Compound, Space group, Case, Method, Remark, Result
Ga6RhY2, "P-3, no. 147", "Rh_Ga⁰ center, 27-atom simulation cell, with respect to the elemental phases", GGA-PBEsol, -, E_f -0.5 eV
CaLa2Pd2, P4/mbm, -, r2SCAN meta-GGA, -, a 8.072 Å; length of lattice vector c 4.159 Å; theoretical density 6.505 g/cm3; average distance from each atom to its closest neighbor 3.085 Å; smallest interatomic separation 2.997 Å
4Hb-TaSe2, P63/mmc, "Y substituting for Ta (site 2 of 2), 1 in 12", r2SCAN+rVV10, -, electronic density of states near the Fermi level (within about 0.4 eV) 0.509 states/eV per atom
Ca3SnGe5P6, Cm, -, r2SCAN+rVV10, -, heat of formation -0.5 eV/atom
As2Cs3Li3, "R-3m, no. 166", "v_Cs⁰ center (18-fold site), 32-atom supercell", r2SCAN+rVV10, -, total magnetic moment per cell 0.989 μB; maximum local spin moment 0.054 μB
MgPd4ScSn2, "R-3m, no. 166", "v_Mg⁰ center, 32-atom supercell", GGA-PBEsol, -, electronic density of states near the Fermi level (within about 0.4 eV) 0.455 states/eV per atom
Ga4PtY, "Cmcm, no. 63", -, PET-MAD-S 1.6 (machine-learned potential), -, Hill shear modulus 39.95 GPa; E_VRH 104.5 GPa; Poisson's ratio (Voigt–Reuss–Hill average) 0.308; longitudinal sound speed in the polycrystalline material 4.097 km/s; polycrystalline transverse sound velocity 2.157 km/s; Debye temperature from elastic constants 273.3 K
Ca2Pd4InSn, P-3m1, -, GGA-PBEsol, -, heat of formation -0.7 eV/atom
NiRh4 (101) surface, "I4/m, no. 87", slab thickness = 9.4 Å, HSEsol, -, E_vac − EF 4.6 eV
DyNiSi2, "Cmcm, no. 63", -, SCAN+rVV10, not the ground state, electronic density of states near the Fermi level (within about 0.2 eV) 0.943 states/eV per atom; spin polarization P close to the Fermi level -62.48 %; maximum local spin moment 4.725 μB
AsYZr (100) surface, "I4/mmm, no. 139", slab thickness = 8.1 Å, HSE06 hybrid DFT, -, E_vac − EF 3.5 eV
AlBi2Ga, "R3m, no. 160", -, HSE06 hybrid DFT, doubtful: it includes the strain energy of another functional's geometry, heat of formation 0.0 eV/atom